Simulation summary

formula & case & theory & remark & result \\
\hline
the reaction 2 NH* → NH2* + N* on N/Ti-terminated TiN(100) & - & RPBE//rev-vdW-DF2 & not checked against measurements & ΔE_rxn (species adsorbed separately) 0.64 eV \\
the reaction CH2CHCH2* → CH2CCH2* + H* on Ir(211) & - & RPBE//rev-vdW-DF2 & not checked against measurements & ΔE_rxn (species adsorbed separately) 0.24 eV \\
reaction Ru(dmpd)* + O* → Ru* + CH3C(CH2)CHC(CH2)(CH3)O* on Ru(10-15) & dmpd: 2,4-dimethylpentadienyl & r²SCAN+rVV10//rev-vdW-DF2 & this method puts whole depositions too far uphill & ΔE_rxn (species adsorbed separately) 1.68 eV \\
amorphous WO3 with 4.1 OH per nm² (a model of tungsten's native oxide) & reaction BuPO3H2 → O2P(OH)Bu* + H* (by O-H scission; BuPO3H2 = butylphosphonic acid), 1.46 nm² cell & rev-vdW-DF2//r²SCAN+rVV10 & not checked against measurements; one patch of a glass that a learned potential made; the product is barely a minimum & ΔE_rxn (separated reactants → adsorbed products) -1.07 eV \\
hydroxylated monoclinic ZrO2(-111), with 4.5 bridging OH per nm² & reaction [C5H7O2]* + MoCl5 → Cl* + [C5H7O2]MoCl4* at a full inhibitor layer of acetylacetone (enol) (bound by Hacac + OH* → C5H7O2* + H2O; 3.0 per nm²), less one molecule per cell,, 1.33 nm² cell & HSE06-D3(BJ)//r²SCAN+rVV10 & not checked against measurements; other bonds change too; the reference layer relaxed to a lower form & ΔE_rxn (separated reactants → adsorbed products) -0.31 eV \\
a-SiCN:H (39 at.% H, Si36N22C28H54) & reaction Si-C + HBr → Si-Br + H-C of one molecule with one Si-C bond, lowest among the bonds of this kind examined & rev-vdW-DF2 on r²SCAN+rVV10 geometries & the same calculation in r2SCAN+rVV10 missed its lab check on reaction energies; the glass is a bond-switching model & ΔE_r with respect to the isolated gas molecule and the empty glass host (exothermic if < 0) -1.43 eV \\
decomposition of adsorbed SiH2N(C(CH3)(NCH3))(CH3) to adsorbed SiHN(C(CH3)(NCH3))(CH3) and adsorbed H over Co(0001) & - & RPBE//rev-vdW-DF2 & not checked against measurements & ΔE_rxn (species adsorbed separately) -0.13 eV \\
otherwise clean Si(001)-(2×1) surface & reaction SiH2* → SiH* + H* (decomposition of an adsorbed fragment; the group's H moves to a surface Si atom that is bonded to its site) bridging neighbouring atoms of two dimers in one row (Ge and Ge), in-plane supercell area 2.36 nm² & HSE06-D3(BJ)//r²SCAN+rVV10 & not checked against measurements & reaction energy for forming the product at the most favourable site found -0.46 eV \\
the reaction HN(CH3)2* → N(CH3)2* + H* on Mo(111) & - & optB88-vdW//rev-vdW-DF2 & not checked against measurements & ΔE_rxn (species adsorbed separately) -0.59 eV \\
Si(100)-(2×1):H with one H per dimer atom & reaction Si-H* + MoCl5 → Si-Cl* + MoHCl4, in-plane cell area 1.18 nm² & rev-vdW-DF2//r²SCAN+rVV10 & not checked against measurements & ΔE_rxn (separated reactants → adsorbed products) -0.53 eV; energy of the separated products relative to the separated reactants -0.14 eV; gaseous product desorption energy 0.39 eV \\
a-Al2O3 with a surface OH coverage of 7.2 per nm² & reaction Mo(MeCp)(CO)2(NO) → Mo(MeCp)(CO)(NO)* + CO (Mo(MeCp)(CO)2(NO) = dicarbonyl(methylcyclopentadienyl)(nitrosyl)molybdenum) at a full inhibitor layer of bis(dimethylamino)dimethylsilane (bound by SiMe2(NMe2)2 + H* → SiC4H12N* + C2H7N; 1.8 per nm²), in-plane cell area 1.11 nm² & r²SCAN+rVV10 & not checked against measurements; one patch of a glass that a learned potential made; the slab has a lower form & ΔE_rxn (separated reactants → adsorbed products) 0.74 eV; energy of the separated products relative to the separated reactants 0.90 eV \\
non-crystalline In2O3 & reaction In-O + H2O → In-OH + H-O of one molecule with one In-O bond, avg. over 3 typical bond sites & r²SCAN+rVV10 & this method missed its lab check on reaction energies; a learned potential made the glass; the search is unsure in glasses with a metal; many such bonds gave no path; at some sites the attacked bond doesn't fully break; at some sites it includes a lasting rearrangement of the glass & ΔE_r with respect to the isolated gas molecule and the empty glass host (exothermic if < 0) 0.56 eV \\
the reaction CHCHCCHC* → CHCCCHC* + H* on Si-terminated C49-TiSi2(021) (axes a < c < b) & - & rev-vdW-DF2 & not checked against measurements; the surface itself rearranges & ΔE_rxn (species adsorbed separately) 0.60 eV \\
SiHF3* dissociation to SiHF2* + F* at the (110) surface of tungsten & - & rev-vdW-DF2 & not checked against measurements & ΔE_rxn (species adsorbed separately) -1.24 eV \\
reaction HCl* + O* → OH* + Cl* on Ru/Si-terminated CsCl-type RuSi(110) & - & optB88-vdW//rev-vdW-DF2 & not checked against measurements & ΔE_rxn (species adsorbed separately) -0.79 eV \\
reaction SiOCH3* → CH3O* + Si* on Si-terminated HfSi(210) (axes b < c < a) & - & RPBE//rev-vdW-DF2 & not checked against measurements & ΔE_rxn (species adsorbed separately) -0.46 eV \\